DFT results

HfO₂ (polar orthorhombic, No. 29) doped with Sc on 3.12% of cation sites and F on 1.56% of anion sites, fully relaxed, one Hf₃₁ScO₆₃F SQS, uniform switching through the tetragonal P4_2/nmc structure by LDA (remark: the same calculation in r2SCAN+rVV10 missed its lab check; real films switch at far lower fields) -> intrinsic coercive field from the maximum slope of the switching path, forward 19.4 MV/cm, intrinsic coercive field for backward switching, from the steepest slope of the energy path 18.6 MV/cm
Pca2₁ HfO₂ with 6.25% Ce on the cation sites, (001) layer under equibiaxial strain of -3%, one Hf₃₀Ce₂O₆₄ special quasi-random cell, domain-wall-free switching with interchange of spacer and polar sublayers by PBEsol (remark: the same calculation in r2SCAN+rVV10 missed its lab check; real films switch at far lower fields) -> intrinsic coercive field from the maximum slope of the switching path, forward 17.3 MV/cm, intrinsic coercive field for backward switching, from the steepest slope of the energy path 17.3 MV/cm
Pca2₁ ZrO₂ with 6.25% Ti on the cation sites, (111) layer under equibiaxial strain of -2%, one Zr₃₀Ti₂O₆₄ special quasi-random cell, domain-wall-free switching with interchange of spacer and polar sublayers by PBEsol (remark: the same calculation in r2SCAN+rVV10 missed its lab check; real films switch at far lower fields) -> intrinsic coercive field from the maximum slope of the switching path, forward 8.3 MV/cm, intrinsic coercive field for backward switching, from the steepest slope of the energy path 8.3 MV/cm
wurtzite AlN with Lu on 8.33% of the cation sites, stress-free, one quasi-random Al44Lu4N48 cell, uniform polarization reversal through the layered hexagonal structure by r²SCAN (remark: the same calculation in r2SCAN+rVV10 missed its lab check; real films switch at far lower fields) -> intrinsic coercive field from the maximum slope of the switching path, forward 28.9 MV/cm, intrinsic coercive field for backward switching, from the steepest slope of the energy path 28.5 MV/cm
polar o-Hf₀.₅Zr₀.₅O₂ with 6.25% of the cations replaced by La and 1.56% of the O sites left vacant as compensation, (111) thin film, in-plane biaxial strain 0%, one Hf₁₅Zr₁₅La₂O₆₃ quasirandom supercell, homogeneous ferroelectric switching along the Pbcm path in which O²⁻ penetrates the cation planes by r2SCAN+rVV10 (remark: this method missed its lab check; real films switch at far lower fields) -> intrinsic coercive field from the maximum slope of the switching path, forward 16.7 MV/cm, intrinsic coercive field for backward switching, from the steepest slope of the energy path 15.6 MV/cm
cation-codoped polar orthorhombic ZrO₂ containing Y (6.25% of cation sites) and Ta (6.25% of cation sites), (001) thin film, in-plane biaxial strain 0%, one Zr₂₈Y₂Ta₂O₆₄ quasirandom supercell, homogeneous ferroelectric switching along the Pbcm path in which O²⁻ penetrates the cation planes by r²SCAN (remark: the same calculation in r2SCAN+rVV10 missed its lab check; real films switch at far lower fields) -> intrinsic coercive field from the maximum slope of the switching path, forward 15.0 MV/cm, intrinsic coercive field for backward switching, from the steepest slope of the energy path 15.1 MV/cm
wurtzite GaN alloyed with Ca and Si at 12.5% and 12.5% of the cation sites, respectively, fully relaxed, one Ga₃₆Ca₆Si₆N₄₈ SQS, uniform switching through the layered hexagonal (P6_3/mmc) structure by r²SCAN (remark: the same calculation in r2SCAN+rVV10 missed its lab check; real films switch at far lower fields) -> intrinsic coercive field from the maximum slope of the switching path, forward 42.9 MV/cm, intrinsic coercive field for backward switching, from the steepest slope of the energy path 46.1 MV/cm
yttrium- and titanium-doped Pca2_1 HfO₂ with the two dopants on 6.25% and 3.12% of the cation sites respectively and 1.56% of the O sites vacant for charge compensation, fully relaxed, one Hf₂₉Y₂TiO₆₃ SQS, uniform switching through the tetragonal P4_2/nmc structure by LDA (remark: the same calculation in r2SCAN+rVV10 missed its lab check; the tetragonal structure is distorted; real films switch at far lower fields) -> intrinsic coercive field from the maximum slope of the switching path, forward 13.2 MV/cm, intrinsic coercive field for backward switching, from the steepest slope of the energy path 18.7 MV/cm
cation-codoped polar orthorhombic Hf₀.₅Zr₀.₅O₂ containing Al (6.25% of cation sites) and Ta (6.25% of cation sites), fully relaxed, one Hf₁₄Zr₁₄Al₂Ta₂O₆₄ SQS, uniform switching through the tetragonal P4_2/nmc structure by PBEsol (remark: the same calculation in r2SCAN+rVV10 missed its lab check; the tetragonal structure is distorted; real films switch at far lower fields) -> intrinsic coercive field from the maximum slope of the switching path, forward 11.1 MV/cm, intrinsic coercive field for backward switching, from the steepest slope of the energy path 12.4 MV/cm
polar orthorhombic (Pca21) Hf0.5Zr0.5O2 with Ge on 6.25% of the cation sites and uncompensated vacancies on 3.12% of the O sites, stress-free, one quasi-random Hf15Zr15Ge2O62 cell, uniform polarization reversal with the polar and spacer layers swapping roles by r2SCAN+rVV10 (remark: this method missed its lab check; real films switch at far lower fields) -> intrinsic coercive field from the maximum slope of the switching path, forward 11.4 MV/cm, intrinsic coercive field for backward switching, from the steepest slope of the energy path 6.4 MV/cm
polar orthorhombic (Pca21) ZrO₂, coherent (nucleation-free) switching with polar-spacer role reversal, (001) film, +1% biaxial strain by PBEsol (remark: the same calculation in r2SCAN+rVV10 missed its lab check; real films switch at far lower fields) -> intrinsic coercive field from the maximum slope of the switching path, forward 10.4 MV/cm, intrinsic coercive field for backward switching, from the steepest slope of the energy path 10.4 MV/cm
gadolinium- and silicon-doped Pca2_1 Hf₀.₅Zr₀.₅O₂ with the two dopants on 12.5% and 6.25% of the cation sites respectively and 3.12% of the O sites vacant for charge compensation, zero stress, one Hf₁₃Zr₁₃Gd₄Si₂O₆₂ SQS supercell, coherent switching, oxygen moving across the cation planes, Pbcm pathway by r²SCAN (remark: the same calculation in r2SCAN+rVV10 missed its lab check; a more distorted form of the stress-free polar phase is lower; real films switch at far lower fields) -> intrinsic coercive field from the maximum slope of the switching path, forward 20.6 MV/cm, intrinsic coercive field for backward switching, from the steepest slope of the energy path 29.4 MV/cm
polar orthorhombic (Pca21) ZrO2 with Gd on 6.25% of the cation sites and compensating vacancies on 1.56% of the O sites, (001) film at -1% biaxial strain, one quasi-random Zr30Gd2O63 cell, uniform polarization reversal through the tetragonal structure by LDA (remark: the same calculation in r2SCAN+rVV10 missed its lab check; real films switch at far lower fields) -> intrinsic coercive field from the maximum slope of the switching path, forward 9.0 MV/cm, intrinsic coercive field for backward switching, from the steepest slope of the energy path 7.3 MV/cm
cation-codoped polar orthorhombic HfO₂ containing Al (12.5% of cation sites) and Nb (12.5% of cation sites), zero stress, single Hf₂₄Al₄Nb₄O₆₄ SQS cell, homogeneous polarization switching with polar and spacer layers interchanged by r2SCAN+rVV10 (remark: this method missed its lab check; real films switch at far lower fields) -> intrinsic coercive field from the maximum slope of the switching path, forward 9.1 MV/cm, intrinsic coercive field for backward switching, from the steepest slope of the energy path 6.4 MV/cm
polar o-ZrO₂ with 3.12% of the cations replaced by Ba and 1.56% of the O sites left vacant as compensation, (111) layer under equibiaxial strain of +2%, one Zr₃₁BaO₆₃ special quasi-random cell, domain-wall-free switching with interchange of spacer and polar sublayers by r2SCAN+rVV10 (remark: this method missed its lab check; real films switch at far lower fields) -> intrinsic coercive field from the maximum slope of the switching path, forward 6.8 MV/cm, intrinsic coercive field for backward switching, from the steepest slope of the energy path 6.8 MV/cm
Hf₀.₅Zr₀.₅O₂ (polar orthorhombic, No. 29) doped with V on 12.5% of cation sites and N on 6.25% of anion sites, zero stress, one Hf₁₄Zr₁₄V₄O₆₀N₄ SQS supercell, coherent switching, oxygen moving across the cation planes, Pbcm pathway by PBEsol (remark: the same calculation in r2SCAN+rVV10 missed its lab check; real films switch at far lower fields) -> intrinsic coercive field from the maximum slope of the switching path, forward 18.8 MV/cm, intrinsic coercive field for backward switching, from the steepest slope of the energy path 11.8 MV/cm
wurtzite AlN alloyed with Mg and Si at 8.33% and 8.33% of the cation sites, respectively, fully relaxed, one Al₄₀Mg₄Si₄N₄₈ SQS, uniform switching through the layered hexagonal (P6_3/mmc) structure by r²SCAN (remark: the same calculation in r2SCAN+rVV10 missed its lab check; real films switch at far lower fields) -> intrinsic coercive field from the maximum slope of the switching path, forward 32.2 MV/cm, intrinsic coercive field for backward switching, from the steepest slope of the energy path 32.6 MV/cm
polar o-ZrO₂ with 6.25% of the cations replaced by In and 1.56% of the O sites left vacant as compensation, fully relaxed, one Zr₃₀In₂O₆₃ SQS, uniform switching through the tetragonal P4_2/nmc structure by r2SCAN+rVV10 (remark: this method missed its lab check; real films switch at far lower fields) -> intrinsic coercive field from the maximum slope of the switching path, forward 8.1 MV/cm, intrinsic coercive field for backward switching, from the steepest slope of the energy path 8.8 MV/cm
polar o-ZrO₂ with 6.25% of the cations replaced by Sc and 1.56% of the O sites left vacant as compensation, (001) thin film, in-plane biaxial strain -3%, one Zr₃₀Sc₂O₆₃ quasirandom supercell, homogeneous ferroelectric switching along the Pbcm path in which O²⁻ penetrates the cation planes by PBEsol (remark: the same calculation in r2SCAN+rVV10 missed its lab check; real films switch at far lower fields) -> intrinsic coercive field from the maximum slope of the switching path, forward 16.1 MV/cm, intrinsic coercive field for backward switching, from the steepest slope of the energy path 17.0 MV/cm
polar o-Hf₀.₅Zr₀.₅O₂ with 9.38% of the cations replaced by Ca and 4.69% of the O sites left vacant as compensation, zero stress, single Zr₁₅Hf₁₄Ca₃O₆₁ SQS cell, homogeneous polarization switching with polar and spacer layers interchanged by PBEsol (remark: the same calculation in r2SCAN+rVV10 missed its lab check; a more distorted form of the stress-free polar phase is lower; includes an atom's hop to another site; real films switch at far lower fields) -> intrinsic coercive field from the maximum slope of the switching path, forward 4.1 MV/cm, intrinsic coercive field for backward switching, from the steepest slope of the energy path 4.1 MV/cm
yttrium- and germanium-doped Pca2_1 ZrO₂ with the two dopants on 6.25% and 3.12% of the cation sites respectively and 1.56% of the O sites vacant for charge compensation, zero stress, single Zr₂₉Y₂GeO₆₃ SQS cell, homogeneous polarization switching with polar and spacer layers interchanged by PBEsol (remark: the same calculation in r2SCAN+rVV10 missed its lab check; real films switch at far lower fields) -> intrinsic coercive field from the maximum slope of the switching path, forward 8.9 MV/cm, intrinsic coercive field for backward switching, from the steepest slope of the energy path 5.9 MV/cm
wurtzite AlN with Zn on 12.5% of the cation sites and Ti on 12.5% of the cation sites, stress-free, one quasi-random Al36Zn6Ti6N48 cell, uniform polarization reversal through the layered hexagonal structure by r2SCAN+rVV10 (remark: this method missed its lab check; real films switch at far lower fields) -> intrinsic coercive field from the maximum slope of the switching path, forward 21.3 MV/cm, intrinsic coercive field for backward switching, from the steepest slope of the energy path 21.5 MV/cm
polar orthorhombic (Pca21) Hf0.5Zr0.5O2 with Gd on 3.12% of the cation sites, Sc on 3.12% of the cation sites and compensating vacancies on 1.56% of the O sites, stress-free, one quasi-random Hf15Zr15GdScO63 cell, uniform polarization reversal with oxygen crossing the cation planes, through Pbcm by r²SCAN (remark: the same calculation in r2SCAN+rVV10 missed its lab check; real films switch at far lower fields) -> intrinsic coercive field from the maximum slope of the switching path, forward 17.1 MV/cm, intrinsic coercive field for backward switching, from the steepest slope of the energy path 17.6 MV/cm
polar orthorhombic (Pca21) ZrO2 with La on 6.25% of the cation sites, Ce on 3.12% of the cation sites and compensating vacancies on 1.56% of the O sites, stress-free, one quasi-random Zr29La2CeO63 cell, uniform polarization reversal with oxygen crossing the cation planes, through Pbcm by LDA (remark: the same calculation in r2SCAN+rVV10 missed its lab check; real films switch at far lower fields) -> intrinsic coercive field from the maximum slope of the switching path, forward 14.5 MV/cm, intrinsic coercive field for backward switching, from the steepest slope of the energy path 14.4 MV/cm